The reaction Mo(C6H6)2 → C12H11Mo* + H* (by C-H scission) at a full inhibitor layer of acetylacetone (enol) (bound by Hacac → C5H7O2* + ½ H2; 2.7 per nm²), less one molecule per cell, on W (110), bare (1.48 nm² slab cell, gas phase at 10 Pa) was studied in transition-state theory on r2SCAN+rVV10 (remark: not checked against measurements; a spectator ligand has slipped on or left its metal; a structure isn't fully relaxed; other bonds change too; with estimated vibrations), where its log10 of the reaction probability at 250 °C equals 0.0.

Within transition-state theory on ωB97M-V//r2SCAN+rVV10, the reaction MoO2Cl* + H2 → MoHO2* + HCl on amorphous HfO2 with 6.7 OH per square nanometre, following O-H* + MoO2Cl2 → O-MoO2Cl* + HCl (1.19 nm² slab cell, gas phase at 10 Pa) (remark: not checked against measurements; no saddle was found; one patch of a glass that a learned potential made) is found to have a log10 of the reaction probability at 250 °C of -14.9.

The reaction MoO2Cl2 → MoO2Cl* + Cl* at a full inhibitor layer of chlorotrimethylsilane (bound by SiMe3Cl → SiC3H9* + Cl*; 2.0 per nm²), less one molecule per cell, on Mo (110), bare (1.54 nm² slab cell, gas phase at 10 Pa) was studied in transition-state theory on optB88-vdW//r2SCAN+rVV10 (remark: not checked against measurements; an upper limit; with estimated vibrations), where its log10 of the reaction probability at 400 °C equals 0.0.

The reaction Mo(C6H6)2 → Mo(C6H6)* + C6H6 on amorphous Si3N4 surface with 4.3 NH2 nm⁻² and 4.3 NH nm⁻² (1.16 nm² slab cell, gas phase at 10 Pa) was studied in transition-state theory on HSE06-D3(BJ)//r2SCAN+rVV10 (remark: r2SCAN+rVV10 missed its lab check on sticking probabilities; a lower path may exist; a structure isn't fully relaxed; its edge-sharing tetrahedra may be unusually reactive; one patch of a glass that a learned potential made; the saddle may be that of another motion; the slab has a lower form), where its log10 of the reaction probability at 250 °C equals -15.6.

Within transition-state theory with Eckart tunneling on ωB97M-V//ωB97X-D3(BJ), the gas-phase proton-transfer reaction SiCl4 + HN(CH3)2 → SiCl3N(CH3)2 + HCl (remark: this method missed its lab check on rates) is found to have a log10 P_rxn (per collision, T = 100 °C, high-pressure limit) of -10.0, a log10 P_rxn (per collision, T = 200 °C, high-pressure limit) of -9.1, a log10 P_rxn (per collision, T = 300 °C, high-pressure limit) of -8.4 and a log10 P_rxn (per collision, T = 400 °C, high-pressure limit) of -7.9.

The reaction [C2H5O]* + Hf(NMe2)4 → NMe2* + [C2H5O]Hf(NMe2)3 (Hf(NMe2)4 = tetrakis(dimethylamido)hafnium) at a full inhibitor layer of ethanol (bound by EtOH + OH* → C2H5O* + H2O; 4.1 per nm²) on a-TiO2 (4.1 OH/nm²) (1.46 nm² slab cell, gas phase at 10 Pa) was studied in transition-state theory on HSE06-D3(BJ)//r2SCAN+rVV10 (remark: not checked against measurements; no saddle was found; one patch of a glass that a learned potential made; the products lie above the transition state; with estimated vibrations), where its log10 of the reaction probability at 250 °C equals -0.3.

the gas-phase formation of In(SiH3)Cl2 and SiH3Cl from InCl3 and Si2H6 by silylation was studied in transition-state theory with Eckart tunneling on ωB97M-V//ωB97X-D3(BJ) (remark: not checked against measurements), where its log10 P_rxn (per collision, T = 100 °C, high-pressure limit) equals -19.4, its log10 P_rxn (per collision, T = 200 °C, high-pressure limit) equals -16.3, its log10 P_rxn (per collision, T = 300 °C, high-pressure limit) equals -14.3 and its log10 P_rxn (per collision, T = 400 °C, high-pressure limit) equals -12.9.

Within transition-state theory on r2SCAN+rVV10, the reaction Ru(EtCp)2 → C14H17Ru* + H* (by C-H scission, on the surface's metal atoms; Ru(EtCp)2 = bis(ethylcyclopentadienyl)ruthenium) at a full inhibitor layer of hexanethiol (bound by HexSH → C6H13S* + ½ H2; 5.6 per nm²) on bare TiN(100) surface (1.78 nm² slab cell, gas phase at 10 Pa) (remark: not checked against measurements; from a constrained structure, not a true saddle; with estimated vibrations) is found to have a log10 of the reaction probability at 250 °C of -67.0.

Within transition-state theory with Eckart tunneling on ωB97M-V//ωB97X-D3(BJ), the gas-phase abstraction pathway from CoCl2 + H to CoCl + HCl (remark: not checked against measurements; in ωB97M-V at 300 °C it's limited by collisions, so only an upper bound; overstated, as the saddle lies below the reactants) is found to have a log10 P_rxn (per collision, T = 100 °C, high-pressure limit) of 0.0, a log10 P_rxn (per collision, T = 200 °C, high-pressure limit) of 0.0, a log10 P_rxn (per collision, T = 300 °C, high-pressure limit) of 0.0 and a log10 P_rxn (per collision, T = 400 °C, high-pressure limit) of 0.0.

the gas-phase proton-transfer reaction ZrCl4 + H2O2 → Zr(OOH)Cl3 + HCl was studied in transition-state theory with Eckart tunneling on ωB97M-V//ωB97X-D3(BJ) (remark: this method missed its lab check on rates), where its log10 P_rxn (per collision, T = 100 °C, high-pressure limit) equals -4.7, its log10 P_rxn (per collision, T = 200 °C, high-pressure limit) equals -4.7, its log10 P_rxn (per collision, T = 300 °C, high-pressure limit) equals -4.7 and its log10 P_rxn (per collision, T = 400 °C, high-pressure limit) equals -4.6.

Within transition-state theory with Eckart tunneling on ωB97M-V//ωB97X-D3(BJ), the gas-phase protolysis SiH4 + HCl → SiH3Cl + H2 (remark: this method missed its lab check on rates) is found to have a log10 P_rxn (per collision, T = 100 °C, high-pressure limit) of -24.5, a log10 P_rxn (per collision, T = 200 °C, high-pressure limit) of -19.9, a log10 P_rxn (per collision, T = 300 °C, high-pressure limit) of -16.9 and a log10 P_rxn (per collision, T = 400 °C, high-pressure limit) of -14.7.

the gas-phase abstraction Si(CH3)3(N(CH3)2) + OH → Si(CH2)(CH3)2(N(CH3)2) + H2O was studied in transition-state theory with Eckart tunneling on ωB97M-V//ωB97X-D3(BJ), where its log10 P_rxn (per collision, T = 100 °C, high-pressure limit) equals -3.9, its log10 P_rxn (per collision, T = 200 °C, high-pressure limit) equals -4.0, its log10 P_rxn (per collision, T = 300 °C, high-pressure limit) equals -4.1 and its log10 P_rxn (per collision, T = 400 °C, high-pressure limit) equals -4.1.

Within transition-state theory with Eckart tunneling on ωB97M-V//ωB97X-D3(BJ), the gas-phase protolysis Rh(CH2CHCH2)3 + HI → Rh(CH2CHCH2)2I + CH3CHCH2 (remark: this method missed its lab check on rates) is found to have a log10 P_rxn (per collision, T = 100 °C, high-pressure limit) of -8.7, a log10 P_rxn (per collision, T = 200 °C, high-pressure limit) of -7.9, a log10 P_rxn (per collision, T = 300 °C, high-pressure limit) of -7.3 and a log10 P_rxn (per collision, T = 400 °C, high-pressure limit) of -6.9.

Within transition-state theory with Eckart tunneling on ωB97M-V//ωB97X-D3(BJ), the gas-phase oxidative addition RhCl(CO) + H2O → RhH(OH)Cl(CO) (remark: this method missed its lab check on rates; needs a change of spin, so may be far slower; may be far slower at low pressure) is found to have a log10 of the fraction of collisions leading to reaction at 100 °C (singlet path, high-pressure limit) of -12.4, a log10 of the fraction of collisions leading to reaction at 200 °C (singlet path, high-pressure limit) of -10.6, a log10 of the fraction of collisions leading to reaction at 300 °C (singlet path, high-pressure limit) of -9.3 and a log10 of the fraction of collisions leading to reaction at 400 °C (singlet path, high-pressure limit) of -8.4.

the gas-phase reaction HfCpCl3 + SiF(OH)(OSiH3)2 → Hf(OSiF(OSiH3)2)CpCl2 + HCl (second reactant: a molecular model of a silanol beside a fluoride; surface modeled: silica) was studied in transition-state theory with Eckart tunneling on ωB97M-V//ωB97X-D3(BJ) (remark: not checked against measurements; overstated, as the saddle lies below the reactants), where its log10 P_rxn (per collision, T = 100 °C, high-pressure limit) equals -7.7, its log10 P_rxn (per collision, T = 200 °C, high-pressure limit) equals -7.8, its log10 P_rxn (per collision, T = 300 °C, high-pressure limit) equals -7.9 and its log10 P_rxn (per collision, T = 400 °C, high-pressure limit) equals -7.9.

the gas-phase insertion pathway from RhCl3 + SiH2 to Rh(SiH2Cl)Cl2 was studied in transition-state theory with Eckart tunneling on ωB97M-V//ωB97X-D3(BJ) (remark: this method missed its lab check on rates; in ωB97M-V at 300 °C it's limited by collisions, so only an upper bound; a ground state's spin is unsure; needs a change of spin, so may be far slower; overstated, as the saddle lies below the reactants; may be far slower at low pressure), where its log10 of the fraction of collisions leading to reaction at 100 °C (singlet path, high-pressure limit) equals 0.0, its log10 of the fraction of collisions leading to reaction at 200 °C (singlet path, high-pressure limit) equals 0.0, its log10 of the fraction of collisions leading to reaction at 300 °C (singlet path, high-pressure limit) equals 0.0 and its log10 of the fraction of collisions leading to reaction at 400 °C (singlet path, high-pressure limit) equals 0.0.

the gas-phase ligand exchange Pt(MeCp)(CH3)3 + AlH3 → PtH(MeCp)(CH3)2 + AlH2(CH3) was studied in transition-state theory with Eckart tunneling on ωB97M-V//ωB97X-D3(BJ) (remark: not checked against measurements), where its log10 P_rxn (per collision, T = 100 °C, high-pressure limit) equals -10.7, its log10 P_rxn (per collision, T = 200 °C, high-pressure limit) equals -9.6, its log10 P_rxn (per collision, T = 300 °C, high-pressure limit) equals -8.8 and its log10 P_rxn (per collision, T = 400 °C, high-pressure limit) equals -8.3.

the gas-phase ligand redistribution reaction Si(CH3)3(N(CH3)2) + BH3 → SiH(CH3)2(N(CH3)2) + BH2CH3 was studied in transition-state theory with Eckart tunneling on ωB97M-V//ωB97X-D3(BJ) (remark: not checked against measurements), where its log10 P_rxn (per collision, T = 100 °C, high-pressure limit) equals -10.9, its log10 P_rxn (per collision, T = 200 °C, high-pressure limit) equals -9.8, its log10 P_rxn (per collision, T = 300 °C, high-pressure limit) equals -9.1 and its log10 P_rxn (per collision, T = 400 °C, high-pressure limit) equals -8.5.

the gas-phase protolysis RhCl(PF3)2 + N2H4 → Rh(NH2NH)(PF3)2 + HCl was studied in transition-state theory with Eckart tunneling on ωB97M-V//ωB97X-D3(BJ) (remark: this method missed its lab check on rates; overstated, as the saddle lies below the reactants; the pair may be trapped as a complex), where its log10 P_rxn (per collision, T = 100 °C, high-pressure limit) equals -0.8, its log10 P_rxn (per collision, T = 200 °C, high-pressure limit) equals -1.4, its log10 P_rxn (per collision, T = 300 °C, high-pressure limit) equals -2.2 and its log10 P_rxn (per collision, T = 400 °C, high-pressure limit) equals -2.8.

the addition reaction OsO4 + SiH4 → OsH(O)3(SiH3O) in the gas phase was studied in transition-state theory with Eckart tunneling on ωB97M-V//ωB97X-D3(BJ) (remark: not checked against measurements; may be far slower at low pressure), where its log10 P_rxn (per collision, T = 100 °C, high-pressure limit) equals -22.8, its log10 P_rxn (per collision, T = 200 °C, high-pressure limit) equals -18.6, its log10 P_rxn (per collision, T = 300 °C, high-pressure limit) equals -15.9 and its log10 P_rxn (per collision, T = 400 °C, high-pressure limit) equals -14.0.

Within transition-state theory with Eckart tunneling on ωB97M-V//ωB97X-D3(BJ), the gas-phase proton-transfer reaction NbCl5 + H2O2 → Nb(OOH)Cl4 + HCl (remark: this method missed its lab check on rates) is found to have a log10 P_rxn (per collision, T = 100 °C, high-pressure limit) of -7.2, a log10 P_rxn (per collision, T = 200 °C, high-pressure limit) of -6.7, a log10 P_rxn (per collision, T = 300 °C, high-pressure limit) of -6.3 and a log10 P_rxn (per collision, T = 400 °C, high-pressure limit) of -6.0.

the gas-phase oxidative addition of Si2H6 to Ir(CH2CHCH2)(CO)3 to form Ir(CH2CHCH2)(SiH3)2(CO)3 was studied in transition-state theory with Eckart tunneling on ωB97M-V//ωB97X-D3(BJ) (remark: this method missed its lab check on rates; part of the path wasn't followed, so the barrier may be higher; may be far slower at low pressure), where its log10 P_rxn (per collision, T = 100 °C, high-pressure limit) equals -14.9, its log10 P_rxn (per collision, T = 200 °C, high-pressure limit) equals -12.9, its log10 P_rxn (per collision, T = 300 °C, high-pressure limit) equals -11.5 and its log10 P_rxn (per collision, T = 400 °C, high-pressure limit) equals -10.6.

Within transition-state theory with Eckart tunneling on ωB97M-V//ωB97X-D3(BJ), the gas-phase reaction Al(CH3CH(CH3)O)(CH3)2 + Si(NH2)4 → Al(CH3CH(CH3)O)(CH3)(NH2) + Si(CH3)(NH2)3 (second reactant: a molecular model of an amino group; surface modeled: silicon nitride) (remark: not checked against measurements; the pair has a much lower bound form, so the molecule may stay on the site instead; another of the model's groups binds in the highest saddle, which may lie too low) is found to have a log10 P_rxn (per collision, T = 100 °C, high-pressure limit) of -12.9, a log10 P_rxn (per collision, T = 200 °C, high-pressure limit) of -11.9, a log10 P_rxn (per collision, T = 300 °C, high-pressure limit) of -11.3 and a log10 P_rxn (per collision, T = 400 °C, high-pressure limit) of -10.8.

Within transition-state theory with Eckart tunneling on ωB97M-V//ωB97X-D3(BJ), the gas-phase abstraction Rh(acac)(cod) + OH → Rh(cyclo[CH2CH2CHCHCH2CHCHCH])(acac) + H2O (acac: acetylacetonate, cod: 1,5-cyclooctadiene) (remark: not checked against measurements; overstated, as the saddle lies below the reactants) is found to have a log10 P_rxn (per collision, T = 100 °C, high-pressure limit) of -0.6, a log10 P_rxn (per collision, T = 200 °C, high-pressure limit) of -1.3, a log10 P_rxn (per collision, T = 300 °C, high-pressure limit) of -1.7 and a log10 P_rxn (per collision, T = 400 °C, high-pressure limit) of -2.1.

The reaction O-H* + Hf(NMe2)4 → O-Hf(NMe2)3* + HNMe2 (Hf(NMe2)4 = tetrakis(dimethylamido)hafnium) at a full inhibitor layer of butanethiol (bound by BuSH + OH* → C4H9S* + H2O; 3.1 per nm²), less one molecule per cell, on a-Ta2O5 (4.7 OH/nm²) (1.27 nm² slab cell, gas phase at 10 Pa) was studied in transition-state theory on r2SCAN+rVV10 (remark: not checked against measurements; an upper limit; one patch of a glass that a learned potential made; the slab has a lower form; with estimated vibrations), where its log10 of the reaction probability at 250 °C equals 0.0.

Within transition-state theory with Eckart tunneling on ωB97M-V//ωB97X-D3(BJ), SiH3N(CH3)2 + CH3 → SiH3N(CH2)(CH3) + CH4 (abstraction, gas phase) is found to have a log10 P_rxn (per collision, T = 100 °C, high-pressure limit) of -8.3, a log10 P_rxn (per collision, T = 200 °C, high-pressure limit) of -7.5, a log10 P_rxn (per collision, T = 300 °C, high-pressure limit) of -6.9 and a log10 P_rxn (per collision, T = 400 °C, high-pressure limit) of -6.5.

the gas-phase oxidative addition Ru(dmbd)(CO)2 + Si2H6 → Ru(SiH3)2(dmbd)(CO)2 (dmbd: 2,3-dimethylbutadiene) was studied in transition-state theory with Eckart tunneling on ωB97M-V//ωB97X-D3(BJ) (remark: this method missed its lab check on rates; overstated, as the saddle lies below the reactants; may be far slower at low pressure; another path may be far faster), where its log10 P_rxn (per collision, T = 100 °C, high-pressure limit) equals -3.0, its log10 P_rxn (per collision, T = 200 °C, high-pressure limit) equals -3.7, its log10 P_rxn (per collision, T = 300 °C, high-pressure limit) equals -4.1 and its log10 P_rxn (per collision, T = 400 °C, high-pressure limit) equals -4.3.

Within transition-state theory with Eckart tunneling on ωB97M-V//ωB97X-D3(BJ), the gas-phase reaction MoOCl4 + SiH(OSiH3)3 → MoH(O)Cl3 + SiCl(OSiH3)3 (second reactant: a molecular model of a hydride; surface modeled: silica) (remark: not checked against measurements; part of the path wasn't followed, so the barrier may be higher) is found to have a log10 P_rxn (per collision, T = 100 °C, high-pressure limit) of -14.7, a log10 P_rxn (per collision, T = 200 °C, high-pressure limit) of -13.0, a log10 P_rxn (per collision, T = 300 °C, high-pressure limit) of -11.9 and a log10 P_rxn (per collision, T = 400 °C, high-pressure limit) of -11.1.

the gas-phase ligand exchange MoO2Cl2 + Si2H6 → MoH(O)2Cl + SiH3SiH2Cl was studied in transition-state theory with Eckart tunneling on ωB97M-V//ωB97X-D3(BJ) (remark: not checked against measurements), where its log10 P_rxn (per collision, T = 100 °C, high-pressure limit) equals -20.2, its log10 P_rxn (per collision, T = 200 °C, high-pressure limit) equals -17.0, its log10 P_rxn (per collision, T = 300 °C, high-pressure limit) equals -14.9 and its log10 P_rxn (per collision, T = 400 °C, high-pressure limit) equals -13.4.

Within transition-state theory with Eckart tunneling on ωB97M-V//ωB97X-D3(BJ), the ligand redistribution WCl6(g) + Si2H6(g) → WHCl5(g) + SiH3SiH2Cl(g) (remark: not checked against measurements; part of the path wasn't followed, so the barrier may be higher) is found to have a log10 P_rxn (per collision, T = 100 °C, high-pressure limit) of -15.3, a log10 P_rxn (per collision, T = 200 °C, high-pressure limit) of -13.0, a log10 P_rxn (per collision, T = 300 °C, high-pressure limit) of -11.5 and a log10 P_rxn (per collision, T = 400 °C, high-pressure limit) of -10.4.

Within transition-state theory with Eckart tunneling on ωB97M-V//ωB97X-D3(BJ), the gas-phase ligand exchange MoH2Cp2 + Al(CH3)2Cl → MoHCp2Cl + AlH(CH3)2 (remark: not checked against measurements) is found to have a log10 P_rxn (per collision, T = 100 °C, high-pressure limit) of -19.3, a log10 P_rxn (per collision, T = 200 °C, high-pressure limit) of -16.6, a log10 P_rxn (per collision, T = 300 °C, high-pressure limit) of -14.8 and a log10 P_rxn (per collision, T = 400 °C, high-pressure limit) of -13.5.

the addition reaction VOCl3 + NH3 → V(NH2)(OH)Cl3 in the gas phase was studied in transition-state theory with Eckart tunneling on ωB97M-V//ωB97X-D3(BJ) (remark: not checked against measurements; may be far slower at low pressure), where its log10 P_rxn (per collision, T = 100 °C, high-pressure limit) equals -28.8, its log10 P_rxn (per collision, T = 200 °C, high-pressure limit) equals -23.8, its log10 P_rxn (per collision, T = 300 °C, high-pressure limit) equals -20.4 and its log10 P_rxn (per collision, T = 400 °C, high-pressure limit) equals -18.0.